Computed values

C (Fd-3m), S on C's site, with the pure elements as reservoirs; HSE06 (remark: not checked against measurements); defect formation energy at mid-gap: 9.92 eV; stable charge state q at midgap EF: 1 e; energy of formation for net charge +2 with the electron chemical potential at the VBM: 4.74 eV; energy of formation for net charge +1 with the electron chemical potential at the VBM: 7.28 eV; energy of formation for net charge 0 with the electron chemical potential at the VBM: 10.90 eV; energy of formation for net charge -1 with the electron chemical potential at the VBM: 16.04 eV
tetragonal perovskite BaTiO3, Al replacing Ba (Al_{Ba}), with the pure elements as reservoirs; rev-vdW-DF2 with HSE06 band edges (remark: the perfect host is probably unstable at 0 K; not checked against measurements); defect formation energy at mid-gap: 1.80 eV; stable charge state q at midgap EF: 1 e